Simulation summary

crystal  symmetry  system  functional  remark  change in the relaxed work of separation per Pd atom (its segregation energy from the crystal to the new surface, negative if it embrittles) [eV]  relative change in the relaxed work of separation (from the pure crystal's) [%]
Rh  Fm-3m, No. 225  (111) cleavage with Pd replacing Rh atoms at the fracture plane, palladium sheet concentration 4.0/nm², equivalent to 1 in every 4 primitive planar cells, neutral supercell, split at an interlayer distance of 2.19 Å  r2SCAN meta-GGA  this method missed its lab check; r2SCAN probably overstates the clean faces' magnetism  -0.46  -6.5